CH₂CCCHCHCHCO(a) → CH₂CCCHCHCH(a) + CO(a) on the rhodium (211) surface
functional: r2SCAN+rVV10//rev-vdW-DF2
remark: not checked against measurements; the slab's lower magnetic state isn't used
reaction energy (each species adsorbed separately): -0.84 eV

reaction tmeda* → CH3N(CH3)CH2CHN(CH3)CH3* + H* on Si-terminated NiSi2(111), tmeda: tetramethylethylenediamine
functional: RPBE//rev-vdW-DF2
remark: not checked against measurements
reaction energy (each species adsorbed separately): 0.10 eV